First-principles data

Task: estimate the LAK result for interstitial oxygen in an m-HfO$_{2}$(010) stack contacted on both sides by TiN(001) electrodes, with an O excess of 3.7 nm⁻² (in m-HfO$_{2}$, 10.4 Å from the electrode surface plane at interface 1, areal density 9.4×10¹³ cm⁻²) (remark: one site in one model; the defect moves or rebonds away from this site).
Answer: q at E$_{F}$ of the electrode -2 e, Bader charge transfer from defect to electrode, in electrons gained by the electrode -0.87 and Bader charge of the O atom -1.34 e

Q: What does ωB97M-V//ωB97X-D3(BJ) give for gaseous HfF3(NMe3) (name: trifluoro(trimethylamine)hafnium) (remark: not checked against measurements)?
A: The adiabatic electron affinity is 0.47 eV.

Task: estimate the rev-vdW-DF2//r2SCAN+rVV10 result for the reaction O-H* + MoCl5 → O-MoCl4* + HCl at a full inhibitor layer of ethanol (bound by EtOH + OH* → C2H5O* + H2O; 3.4 per nm²), less one molecule per cell, on amorphous MoO3 with 4.1 OH per nm² (a model of molybdenum's native oxide) (1.46 nm² cell) (remark: not checked against measurements; one patch of a glass that a learned potential made).
Answer: reaction energy from the separated reactants to the adsorbed products -0.79 eV

Q: What does r2SCAN-D4//ωB97X-D3(BJ) give for the gas-phase ion-pair formation e⁻ + InCl(NH2) → In(NH2)⁺ + Cl⁻ + e⁻ (remark: not checked against measurements)?
A: The thermochemical threshold at 0 K is 6.76 eV.